Crystal, Space group, Method, Reflectance at a wavelength of 450 nm [%], Reflectance at a wavelength of 550 nm [%], Reflectance at a wavelength of 633 nm [%], Reflectance at a wavelength of 650 nm [%]
La₂NiPd, "P2₁/m, #11", DFT (r2SCAN), 51, 54, 56, 56
Zr₂AuAl, "Pmmm, #47", DFT (r2SCAN), 49, 52, 54, 54
Mg₈Pt₂Ag, "Imm2, #44", DFT (r2SCAN), 72, 75, 71, 71
La₂Pd₉Ag, "P4/mmm, #123", DFT (r2SCAN), 49, 46, 46, 46
IrPdZn₄, "C2/m, #12", DFT (r2SCAN), 46, 54, 60, 61
TiMo₅, "Cmmm, #65", DFT (r2SCAN), 58, 60, 62, 62
Nb2Rh4Zn3, C2/m, DFT (r2SCAN), 56, 56, 57, 57
Mg₂Ag₅In₅, "Pmmm, #47", DFT (r2SCAN), 79, 80, 76, 76
Sc₇In₃N₂, "Cmmm, #65", DFT (r2SCAN), 49, 47, 49, 49
W₂Mn₃Si, "P6₃/mmc, #194", DFT (r2SCAN), 53, 58, 58, 59
Ca₂AlSn, "P2₁/m, #11", DFT (r2SCAN), 45, 45, 47, 48
SrRh(BO₃)₂, "R3̄, #148", DFT (r2SCAN), 18, 16, 14, 14
Ba₅Ga₃Al₂Sn, "P6̄m2, #187", DFT (r2SCAN), 48, 50, 51, 51
Ag₃As, "I4/mmm, #139", DFT (r2SCAN), 58, 54, 53, 54
Mg₆In₅Sn, "Immm, #71", DFT (r2SCAN), 82, 82, 79, 78
NiV₂S₆, "C2/m, #12", r²SCAN+rVV10, 39, 39, 40, 40